DFT results

Task: estimate the PBEsol+DMFT result for Co incorporated on the Ti sublattice (CoTi) (12-fold site) in Ti5Te4 in #87 (doped with 20% cobalt).
Answer: largest lasting moment of a d shell in the paramagnet 1.099 μB and largest instantaneous moment of a d shell 1.688 μB

Task: estimate the PET-OMat-S (machine-learned potential) result for the (110) surface of TaIr4Al5 in P4/mmm (8.3 Å film).
Answer: surface energy 1.88 J/m²

Task: estimate the DD-RSH-CAM result for C incorporated on the N sublattice (CN) (site 5 of 6) in ScIn4GaN6 in #8 (site fraction 1/18).
Answer: calculated widest gap near the Fermi level 1.645 eV, calculated gap between filled and empty levels 1.645 eV, net spin moment of the cell 1 μB and largest spin moment on one atom 0.554 μB

Q: What does r2SCAN+SOC give for TaSn(001) in #198 (film thickness 8.1 Å)?
A: The density of states within about 0.2 eV of the Fermi level is 0.503 states/eV per atom.

Q: What does WC give for Ni3W in Pm-3m?
A: The density of states within about 0.4 eV of the Fermi level is 1.476 states/eV per atom, the spin polarisation near the Fermi level is 20.44 % and the largest spin moment on one atom is 0.520 μB.

Task: estimate the r²SCAN result for molybdenum(IV) oxide(111) in #225 (film thickness 8.5 Å).
Answer: ionization energy 5.31 eV

Q: What does PET-OMat-S (machine-learned potential) give for Zr6Co6LiNi2 in Immm?
A: The volume is 15.3 Å³ per atom.

Task: estimate the r2SCAN+rVV10 result for V4Co3Ru in #229.
Answer: volume 12.3 Å³ per atom

Q: What does r2SCAN+D4 give for a 2D form of arsenic dioxide in #62 (number of layers: 1) (remark: doubtful: it includes the strain energy of another functional's geometry)?
A: The formation energy is -1.12 eV per atom.

Task: estimate the PBEsol result for titanium(IV) oxide-II(110) in #60 (film thickness 7.0 Å).
Answer: electron affinity 4.63 eV
In experiments on TiO2 (phase not stated), the electron affinity is 4.8 eV (single crystal, (110) face, derived from measured work function minus bulk Fermi level depth, UPS and conductivity).

Q: What does HSEsol+SOC give for Sc2Pd2Sn in #127?
A: The calculated band gap is 0.00 eV.

Task: estimate the r2SCAN+rVV10 result for a neutral Co monovacancy (VCo) in Ti4CoZn3 in #123 (32-site supercell, all Δμ = 0 relative to the elemental phases) (remark: doubtful: a missing or small moment may come from starting with too little spin, or none).
Answer: formation energy 1.43 eV

Q: What does PBEsol give for BaAg4Sb2(100) in #136 (film thickness 12.7 Å)?
A: The work function is 4.23 eV.

Q: What does LDA give for Pd2Ag7(10-10) in #162 (film thickness 4.3 Å) (remark: doubtful: it includes the strain energy of another functional's geometry)?
A: The surface energy is 1.75 J/m².

Task: estimate the optB88-vdW result for Ga substituting for Pd in Cs2PdTe2 in Pbam (1 in 8).
Answer: calculated widest gap near the Fermi level 0.832 eV and calculated gap between filled and empty levels 0.000 eV

Task: estimate the r²SCAN result for Hg incorporated on the Al sublattice (HgAl) in MoSi2-type Au2Al (site fraction 1/9).
Answer: substitution energy 1.69 eV

Q: What does PET-OMat-S (machine-learned potential) give for Ba2Y2Bi2S in I4/mmm?
A: The shear modulus (Hill average) is 15.89 GPa, the Young's modulus (Hill average) is 41.66 GPa, the elastic constant C11 is 91.43 GPa, the elastic constant C12 is 17.33 GPa, the elastic constant C13 is 14.77 GPa and the elastic constant C33 is 60.42 GPa.

Task: estimate the HSE06 result for the (0001) surface of ScIr2Ga4 in R-3m (20.7 Å film).
Answer: calculated band gap 0.00 eV

Task: estimate the rVV10 result for SrCdAsI in #166.
Answer: volume 33.1 Å³ per atom

Task: estimate the r²SCAN result for Mn substituting for Ti (site 5 of 5) in HfTi5C2N4 in Pmm2 (1 in 20) (remark: doubtful).
Answer: substitution energy 2.61 eV

Q: What does rev-vdW-DF2 give for a sheet of Sn3PtS8 in R-3m (1 layer)?
A: The cleavage energy is 0.27 J/m².

Q: What does HSE06 give for NbRh in Pmma?
A: The density of states within about 0.4 eV of the Fermi level is 0.694 states/eV per atom.

Task: estimate the r²SCAN result for neutral Li at an interstitial site (Li(i)) in caesium hydride in #187 (supercell size: 36 atoms).
Answer: calculated widest gap near the Fermi level 2.987 eV and calculated gap between filled and empty levels 0.000 eV
As measured, CsH (Fm-3m) has a band gap of 4.4 eV (at zero pressure).

Q: What does LDA give for a (110) film of TiRu (about 9 Å thick, with Fe for the outermost Ti)?
A: The density of states within about 0.2 eV of the Fermi level is 0.882 states/eV per atom, the spin polarisation near the Fermi level is -28.86 % and the largest spin moment on one atom is 2.857 μB.

Q: What does r²SCAN give for HfPt2Cu in #59?
A: The lattice constant a is 4.575 Å, the lattice constant b is 5.582 Å, the lattice constant c is 4.841 Å, the density is 16.98 g/cm³, the mean distance to the nearest neighbour is 2.729 Å and the shortest distance between two atoms is 2.721 Å.

Task: estimate the r2SCAN+SOC result for VPtB(001) in #63 (film thickness 5.8 Å) (remark: doubtful: it includes the strain energy of another functional's geometry).
Answer: surface energy 2.82 J/m²

Task: estimate the r²SCAN result for YScAsTe in #8.
Answer: formation energy -1.64 eV per atom

Task: estimate the r²SCAN result for Mo substituting for Ti in Mg2TiO4 in P4122 (1 in 4).
Answer: net spin moment of the cell 1.996 μB and largest spin moment on one atom 1.616 μB

Q: What does r²SCAN give for Ti3SiO8 in #8?
A: The lattice constant a is 11.94 Å, the lattice constant b is 3.654 Å and the lattice constant c is 6.414 Å.

Q: What does HSE06 give for Se incorporated on the N sublattice (SeN) in Ti2AlN in #194 (site fraction 1/8)?
A: The density of states within about 0.4 eV of the Fermi level is 0.343 states/eV per atom.

Task: estimate the HSE06 result for Sb incorporated on the Mg sublattice (SbMg) in chalcopyrite magnesium silicon arsenide (site fraction 1/16) (remark: doubtful: it includes the strain energy of another functional's geometry).
Answer: substitution energy 3.51 eV

Task: estimate the r2SCAN+D3(BJ) result for SrMgGe(001) in #62 (film thickness 4.2 Å).
Answer: surface energy 0.76 J/m²